Calculated properties

Calculations on Va(Zn)× (site 2 of 7) in HgZn7SeTe7 in Pm (vs. pure elements, 32 atoms/cell) with r²SCAN yield a formation energy of 2.46 eV.
With r²SCAN, we obtain for ScIrGa2 in P2_1/m a density of states within about 0.4 eV of the Fermi level of 0.523 states/eV per atom.
With r²SCAN+D3(BJ)-ATM, we obtain for Br(Se) (site 5 of 5) in Ta2Pt2Se5Te3 in P3m1 (site fraction 1/20) a substitution energy of 0.08 eV.
Calculations on HfCo2B2 in I4/mmm with HSE yield a density of states within about 0.2 eV of the Fermi level of 0.242 states/eV per atom.
With GGA-PBEsol, we obtain for Va(Ge)× in Cu7Ge in Fm-3m (32-atom simulation cell) a density of states within about 0.4 eV of the Fermi level of 0.325 states/eV per atom.
With r²SCAN, we obtain for a Hf2RuSi2(0 1 0) slab in C2/m (8.0 Å thick layer) a surface energy of 2.58 J/m².
Calculations on Bi(Sb) in Mg3Pd4Sb in R-3m (site fraction 1/4) with HSE yield a substitution energy of 0.71 eV.
Calculations on a 2D form of TiSnPtS6 in R3 (1L) with rVV10 (remark: doubtful) yield an ionization potential of 6.67 eV.